1. wurtzite ZnO (space group P63mc, #186), zinc vacancy paired with a sulfur dopant on an oxygen site, charge +1, spin 1/2, about C1 symmetry, nucleus: Zn with 4 O at 1.94 to 1.98 Å, 3.57 Å from the atom with the most spin: hybrid DFT (HSE06) (remark: the isotropic part lacks core polarization) smallest-magnitude principal value of the ⁶⁷Zn hyperfine tensor -4.78 MHz, zinc-67 hyperfine interaction along the principal axis of intermediate coupling strength -6.66 MHz, largest-magnitude principal value of the ⁶⁷Zn hyperfine tensor -8.38 MHz